DFT results

formula; symmetry; system; method; remark; formation energy [eV]
ordered CdS0.875Se0.125; R3m, rhombohedral; neutral H_i defect, 48-atom simulation cell, with respect to the elemental phases; MS0; doubtful: it includes the strain energy of another functional's geometry; 1.91
BiY6P2Te3; P-1, triclinic; neutral V_Y defect (next to 1 Bi, 2 P and 3 Te), 36-atom simulation cell, with respect to the elemental phases; PET-OMat-S (machine-learned potential); -; 2.43
Mg10LaPd2; P-1; neutral Mg vacancy (8-fold site), 26-atom cell, from the pure elements; hybrid DFT (HSE06); doubtful: it includes the strain energy of another functional's geometry; 0.70
W3TaS5Se3; Pm, monoclinic; neutral V_W defect (next to 2 S and 4 Se), 24-atom simulation cell, with respect to the elemental phases; r2SCAN+D3(BJ); -; 4.10
Al2CrNb3C2; P3m1, trigonal; neutral V_Al defect (12-fold site), 32-atom simulation cell, with respect to the elemental phases; MS1; doubtful: it includes the strain energy of another functional's geometry; 3.47
Al2In4NP5; Pm, monoclinic; neutral P_i defect, 24-atom simulation cell, with respect to the elemental phases; DFT (PBEsol); doubtful: the cell isn't fully relaxed; 1.94
AgBa3Sb2O9; P-3m1, trigonal; neutral Ag_Sb defect, 45-atom simulation cell, with respect to the elemental phases; DFT-LDA; doubtful: it includes the strain energy of another functional's geometry; 4.39
Al6InP7; I-4m2, tetragonal; neutral In_i defect, 28-atom simulation cell, with respect to the elemental phases; DFT (r2SCAN); -; 4.32